Task: estimate the r2SCAN meta-GGA result for Cd1 Mg4 S1 Se4 (#119) (remark: doubtful).
Answer: hole effective mass (harmonic mean over directions) 0.673 m0

Task: estimate the HISS result for Ag1 F2 Na1 (#11) (remark: doubtful).
Answer: hole effective mass (harmonic mean over directions) 2.009 m0

Q: What does TASK give for Hg1 Pb4 Te6 Zn1 (#156)?
A: The hole effective mass (harmonic mean over directions) is 0.583 m0.

Q: What does rSCAN give for ordered Zn0.25Hg0.75S (#160) (remark: doubtful: the gap is so narrow that the bands may be inverted)?
A: The hole effective mass (harmonic mean over directions) is 0.086 m0.